{"formula": "a regular O atom near the interface of amorphous Al2O3 on bixbyite In2O3(001)", "case": "1.1 Å into the amorphous Al2O3 from interface 2, total charge +1, reaction: O-H → H on another O, sought towards the channel's middle", "xc": "r2SCAN + harmonic transition-state theory", "remark": "one path at one site in one model; only H's modes are counted; no tunnelling; not checked against measurements", "kinetic isotope effect on the forward rate, hydrogen over deuterium (at 125 °C)": 3.6, "kinetic isotope effect on the forward rate, hydrogen over deuterium (at 400 °C)": 2.3, "kinetic isotope effect on the reverse rate, hydrogen over deuterium (at 125 °C)": 3.6, "kinetic isotope effect on the reverse rate, hydrogen over deuterium (at 400 °C)": 2.4}
{"formula": "near-interface oxygen vacancy in a-SiO2/a-InGaZnO4, structural model 2", "case": "1.8 Å into the amorphous SiO2 from interface 1, total charge 0, reaction: Si-Si + H2O → Si-OH + H-Si", "xc": "r2SCAN + harmonic transition-state theory", "remark": "one path at one site in one model; the bonds that change differ from those named; may include a change elsewhere in the stack; more than one step, with one saddle converged; only H's modes are counted, with one too many at the saddle; no tunnelling; not checked against measurements", "kinetic isotope effect on the forward rate, hydrogen over deuterium (at 125 °C)": 1.4, "kinetic isotope effect on the forward rate, hydrogen over deuterium (at 400 °C)": 1.2, "kinetic isotope effect on the reverse rate, hydrogen over deuterium (at 125 °C)": 0.8, "kinetic isotope effect on the reverse rate, hydrogen over deuterium (at 400 °C)": 0.9}
{"formula": "unsaturated Si bond on an Si atom bonded to one Ge, one O and one Si near the interface of HfO2/SiO2 on Si0.75Ge0.25(001) with the in-plane lattice constant of Si", "case": "0.6 Å into the Si0.75Ge0.25 from interface 1, the upper (001) face of Si0.75Ge0.25 against SiO2, total charge 0, reaction: Si-H → bare Si + H in a nearby bond", "xc": "r2SCAN + harmonic transition-state theory", "remark": "one path at one site in one model; only H's modes are counted; no tunnelling; the same calculation in HSE06 missed its lab check", "kinetic isotope effect on the forward rate, hydrogen over deuterium (at 125 °C)": 2.1, "kinetic isotope effect on the forward rate, hydrogen over deuterium (at 400 °C)": 1.7, "kinetic isotope effect on the reverse rate, hydrogen over deuterium (at 125 °C)": 1.8, "kinetic isotope effect on the reverse rate, hydrogen over deuterium (at 400 °C)": 1.5}
{"formula": "O vacancy in the vicinity of the a-InGaZn4O7/a-HfO2 interface", "case": "0.2 Å into the amorphous HfO2 from interface 1, total charge +1, reaction: H in the O vacancy → the vacancy + H on a nearby anion", "xc": "r2SCAN + harmonic transition-state theory", "remark": "one path at one site in one model; a lower spin state wasn't relaxed; only H's modes are counted; no tunnelling; not checked against measurements", "kinetic isotope effect on the forward rate, hydrogen over deuterium (at 125 °C)": 2.0, "kinetic isotope effect on the forward rate, hydrogen over deuterium (at 400 °C)": 1.6}
{"formula": "an S vacancy near the interface of amorphous SiO2 on monolayer MoS2", "case": "1.5 Å into the monolayer MoS2 from interface 1, total charge +2, reaction: H in the S vacancy + H on a nearby anion → the vacancy + H2", "xc": "r2SCAN+rVV10 + harmonic transition-state theory", "remark": "one path at one site in one model; the H2 is bound to the site; only H's modes are counted; no tunnelling; not checked against measurements", "kinetic isotope effect on the forward rate, hydrogen over deuterium (at 125 °C)": 1.7, "kinetic isotope effect on the forward rate, hydrogen over deuterium (at 400 °C)": 1.5}
{"formula": "regular Ge-Ge bond near the nitrided GeO2/Ge(001) interface", "case": "1.1 Å into the Ge from interface 2, total charge 0, reaction: Ge-Ge + H2 → Ge-H + H-Ge", "xc": "r2SCAN + harmonic transition-state theory", "remark": "one path at one site in one model; only H's modes are counted; no tunnelling; not checked against measurements", "kinetic isotope effect on the forward rate, hydrogen over deuterium (at 125 °C)": 2.9, "kinetic isotope effect on the forward rate, hydrogen over deuterium (at 400 °C)": 2.4, "kinetic isotope effect on the reverse rate, hydrogen over deuterium (at 125 °C)": 2.4, "kinetic isotope effect on the reverse rate, hydrogen over deuterium (at 400 °C)": 1.9}
{"formula": "a Si dangling bond (backed by three O) near the interface of SiO2 on the polar faces of 4H-SiC", "case": "4.6 Å into the amorphous SiO2 from interface 1, the Si face, (0001), of 4H-SiC against SiO2, total charge 0, reaction: Si• + HCl → Si-Cl + H", "xc": "r2SCAN + harmonic transition-state theory", "remark": "one path at one site in one model; only H's modes are counted, with one too many at the saddle; no tunnelling; not checked against measurements", "kinetic isotope effect on the forward rate, hydrogen over deuterium (at 125 °C)": 1.7, "kinetic isotope effect on the forward rate, hydrogen over deuterium (at 400 °C)": 1.3, "kinetic isotope effect on the reverse rate, hydrogen over deuterium (at 125 °C)": 0.8, "kinetic isotope effect on the reverse rate, hydrogen over deuterium (at 400 °C)": 0.9}
{"formula": "a Si dangling bond (backed by three O) near the interface of SiO2 on Si(001) (model 2)", "case": "2.6 Å into the amorphous SiO2 from interface 1, total charge 0, reaction: Si• + NH3 → Si-NH2 + H", "xc": "r2SCAN + harmonic transition-state theory", "remark": "one path at one site in one model; the released atom ends up bonded, not free; an end point may not be fully relaxed; a higher saddle may be missing; more than one step, with one saddle converged; only H's modes are counted, with one too many at the saddle; no tunnelling; not checked against measurements", "kinetic isotope effect on the forward rate, hydrogen over deuterium (at 125 °C)": 0.9, "kinetic isotope effect on the forward rate, hydrogen over deuterium (at 400 °C)": 1.0}